DFT results

HISS run on tetragonal lanthanum scandium bismuth phosphide La2Sc2Bi2P (I4/mmm), As replacing Bi, substitution level 1/10 finished: density of states within about 0.4 eV of the Fermi level = 0.642 states/eV per atom